Computed values

DFT (r2SCAN) predicts that a Co_{Ge} center in orthorhombic CuGeO₃ (1 in 6) (remark: not the ground state; doubtful: the moment doesn't fit the electron count, so bands are partly filled on this k-mesh) has a total spin moment m_s of the cell of 9.272 Bohr magnetons and a largest atomic spin magnetic moment of 2.860 Bohr magnetons.
optB88-vdW+U gives an Ag_{Zn} center in LiNbO3-type TiZnO₃ (No. 161) (25% Ag) a total spin moment m_s of the cell of 0.998 Bohr magnetons and a largest atomic spin magnetic moment of 0.387 Bohr magnetons.
B1WC gives a K_{Sr} center in brownmillerite-type In₂Sr₂O₅ (12.5% K) (remark: doubtful: a missing or small moment may come from starting with too little spin, or none) a total spin moment m_s of the cell of 0.000 Bohr magnetons and a largest atomic spin magnetic moment of 0.000 Bohr magnetons.
hybrid DFT (HSE06) predicts that a neutral O vacancy (next to 4 Mg and 2 Ni) in Mg6CrNiO8 (P4/mmm) (32-atom cell) has a total spin moment m_s of the cell of 10.07 Bohr magnetons and a largest atomic spin magnetic moment of 3.059 Bohr magnetons.
DFT (r2SCAN) gives a Li_{Sn} center in cassiterite (SnO₂) (1 in 8) (remark: doubtful) a total spin moment m_s of the cell of 3 Bohr magnetons and a largest atomic spin magnetic moment of 0.408 Bohr magnetons.
hybrid DFT (HSE06) predicts that N substituting for O in cubic perovskite SrFeO3 (Pm-3m) (1 in 24) has a total spin moment m_s of the cell of 32.09 Bohr magnetons and a largest atomic spin magnetic moment of 3.611 Bohr magnetons.
DFT (PBEsol) predicts that a Nb_{Ti} center in TiK₂Br₄I₂ (No. 12) (1 in 4) has a total spin moment m_s of the cell of 1 Bohr magnetons and a largest atomic spin magnetic moment of 0.526 Bohr magnetons.
DFT (r2SCAN) predicts that a Sb_{Ge} center in GaMnGe (No. 129) (1 in 8) (remark: doubtful) has a total spin moment m_s of the cell of 25.61 Bohr magnetons.